Compound	Method	Remark	Energy change on exchange with a surface atom [eV]
single tungsten adatom on Cu(111) whose surface layer is a quarter Ta	r²SCAN+rVV10	a lower site may have been missed; the adatom is metastable, as it's lower once it enters or rearranges the surface; the adatom is partly embedded, or the surface buckles under it; the added element's arrangement is assumed	-2.456